Calculated properties

Calculations on rhombohedral Al1 N3 V2 [R3̄m] with r2SCAN meta-GGA yield a shear elastic modulus of 261 GPa and an elastic modulus of 617 GPa.

Calculations on ScIn2Ga3O9 [P63cm] (temperature: 300) with r2SCAN meta-GGA yield a maximum directional lattice thermal conductivity at 300 K from the Boltzmann transport equation with r2SCAN of 13.06 W/m·K, an average LTC at 300 K excluding isotope scattering, from r2SCAN Boltzmann transport calculations of 11.04 W/m·K, a four-phonon scattering rate of heat-carrying phonons normalized to their total rate at 300 K (Boltzmann equation, r2SCAN functional) of 5.3 %, a phonon MFP at 50% of cumulative κL at 300 K from the Boltzmann transport equation with r2SCAN of 62.4 nm, a lattice contribution to the thermal conductivity along a at 300 K (Boltzmann transport, r2SCAN functional) of 9.95 W/m·K and a κph(300 K) parallel to b from the Peierls–Boltzmann equation at the r²SCAN level of 9.95 W/m·K.

With r2SCAN meta-GGA, we obtain for trigonal La1 O6 Sb1 Si1 [P312] (temperature: 300) a maximum directional lattice thermal conductivity at 300 K from the Boltzmann transport equation with r2SCAN of 9.50 W/m·K, an average LTC at 300 K excluding isotope scattering, from r2SCAN Boltzmann transport calculations of 8.82 W/m·K, a four-phonon scattering rate of heat-carrying phonons normalized to their total rate at 300 K (Boltzmann equation, r2SCAN functional) of 4.4 %, a phonon MFP at 50% of cumulative κL at 300 K from the Boltzmann transport equation with r2SCAN of 28.9 nm, a lattice contribution to the thermal conductivity along a at 300 K (Boltzmann transport, r2SCAN functional) of 9.50 W/m·K and a κph(300 K) parallel to b from the Peierls–Boltzmann equation at the r²SCAN level of 9.50 W/m·K.

With r²SCAN+rVV10, we obtain for ScZr7N8 [P-6m2] a bulk elastic modulus of 256 GPa.

Calculations on rhombohedral Al1 As1 Cd1 Te1 [R3m] with HSE06 hybrid DFT yield a net magnetic moment μ of 0.0 μB/atom.

Calculations on orthorhombic Ca2 Cu1 [Pnma] with r²SCAN+rVV10 yield a bulk elastic modulus of 26 GPa.

Calculations on orthorhombic Au1 Ir3 O8 [Cmmm] with r2SCAN meta-GGA yield a net magnetic moment μ of 0.0 μB/atom.

Calculations on β-divanadium nitride [P3̄1m] with r2SCAN meta-GGA yield a ΔEf of -1.1 eV/atom. Experiment gives it a formation enthalpy of -264.5 kJ/mol (298 K).

With r²SCAN+rVV10, we obtain for Cu2BeSnTe4 [I-4] a V/N of 27 Å³ per atom.

With r2SCAN meta-GGA, we obtain for Ba10Ru6O31 [P31m] (temperature: 300) a four-phonon scattering rate of heat-carrying phonons normalized to their total rate at 300 K (Boltzmann equation, r2SCAN functional) of 9.8 % and a phonon MFP at 50% of cumulative κL at 300 K from the Boltzmann transport equation with r2SCAN of 26.3 nm.

Calculations on monoclinic Se2 Te4 W3 [C2/c] (temperature: 300) with Boltzmann equation in r²SCAN+rVV10 (remark: relaxed again to a c axis 8% shorter than its try's) yield a directionally averaged lattice thermal conductivity κL at 300 K from the r2SCAN phonon BTE of 18.45 W/m·K, a r2SCAN BTE phonon thermal conductivity κph in the direction of poorest heat conduction at 300 K of 2.02 W/m·K, a max-to-min anisotropy ratio of the phonon thermal conductivity at 300 K from r²SCAN BTE calculations of 13.20, a r2SCAN BTE mode-averaged phonon linewidth normalized by frequency at 300 K of 0.30 % and a fraction of the phonon thermal conductivity carried by interband tunneling at 300 K (r2SCAN BTE) of 1.00 %.

Calculations on monoclinic Cs1 Cu1 Se4 Ti1 Zn1 [Pc] with HSEsol yield an electronic part of the relative permittivity (εel) of 4.55, a minimum optical phonon frequency at q = 0 of 36 cm⁻¹ and a highest zone-centre phonon wavenumber with the longitudinal-optical (LO) correction of 378 cm⁻¹.

With r2SCAN meta-GGA, we obtain for the (010) surface of RbZn2Sb2 [Pnma] (remark: perhaps lowered by a distortion) a surface energy of 0.4 J/m2.

Calculations on orthorhombic Hf1 Si1 Ta1 [Ima2] with r2SCAN meta-GGA yield a bulk elastic modulus of 184 GPa.

With DFT (PBEsol), we obtain for monoclinic Ga1 K1 O7 V2 [P2₁/c] (temperature: 300) a κL in the highest-conductivity direction (BTE, PBEsol, 300 K) of 1.44 W/m·K, an average lattice thermal conductivity of the isotopically pure crystal at 300 K (BTE, PBEsol) of 1.11 W/m·K, a relative contribution of four-phonon processes to the scattering of heat-carrying modes at 300 K, from the Boltzmann transport equation with the PBEsol functional of 27.1 %, a MFP above which phonons contribute half of κL at 300 K from the Boltzmann transport equation with PBEsol of 0.9 nm, a phonon thermal conductivity in the a direction at 300 K from the BTE with PBEsol force constants of 0.94 W/m·K and a κL along b at 300 K (BTE, PBEsol) of 0.98 W/m·K.

With r2SCAN meta-GGA, we obtain for tetragonal Mo8 Ti1 [I4/mmm] a net magnetic moment μ of 0.0 μB/atom.

Calculations on orthorhombic holmium orthochromite with PBEsol+U, of the electrons alone, at long wavelengths yield a birefringence magnitude of 0.051 and a refraction index of 2.334.

With HSE06 hybrid DFT, we obtain for cubic F7 P1 Si1 [P2₁3] a computed band gap of 7.7 eV.

With HSE06 hybrid DFT, we obtain for GaGeNbO6 [P-421m] a net magnetic moment μ of 0.0 μB/atom.

With r2SCAN meta-GGA, we obtain for rhombohedral Mg2 Mo3 O8 [R3m] a shear elastic modulus of 71 GPa and an elastic modulus of 185 GPa.

Calculations on tetragonal Bi4 O13 Se1 Ti4 [I4̄] with r²SCAN+rVV10 yield a ΔEf of -2.2 eV/atom.

Calculations on rhombohedral Ga1 O2 Pd1 [R3̄m] with r2SCAN meta-GGA yield a ΔEf of -1.4 eV/atom.

Calculations on tetragonal Al1 Er4 [I4/mmm] with r2SCAN meta-GGA (remark: 4f levels left out) yield a computed band gap of 0.0 eV.

With r²SCAN+U, we obtain for hexagonal Ag1 Cu1 O4 Rh2 [P6̄m2] an ω_max(Γ) without LO-TO splitting of 693 cm⁻¹, a fraction of the total IR intensity in the strongest line of 77 %, a band strength A of the most intense infrared absorption of 2412 km/mol per formula unit, a total integrated infrared absorption intensity per unit volume of 32.02 km/mol per Å³ and a position of the strongest IR band of 563 cm⁻¹.